We ran r2SCAN on a random alloy of Ag3Sn0.5Sb0.5 in Pmmn and found that its volume is 19 Å³ per atom.